Computed values

Within r2SCAN, intermetallic FeGa (Pm-3m, No. 221) (on the lattice of FeAl) is found to have a ⟨dNN⟩ of 2.469 angstrom and a mean distance between the gallium site and the 8 closest atoms of 2.469 angstrom.
ZrTe2 (zirconium ditelluride) (R-3m, No. 166) was studied in r2SCAN+D3(BJ) (remark: without LO-TO splitting), where its maximum zone-center phonon frequency (no LO-TO splitting) equals 224 cm^-1.
Within PBEsol, ScCuSe2 (scandium copper selenide) (Pnma, No. 62) is found to have an E_f of -1.12 eV/atom.
Within PBEsol+D3(BJ), Cd4ZnTe5 (cadmium zinc telluride) (R3m, No. 160) is found to have a cell volume per atom of 31.7 A^3/atom.